DFT results

GGA-PBEsol predicts that the (100) surface of TiW2 (space group Fmmm) (7.8 Å film) has a surface energy of 3.3 J/m2.
GGA-PBEsol gives the (001) face of TiHf2C3 (space group Immm) (9.6 Å thick film) a surface energy of 3.8 J/m2.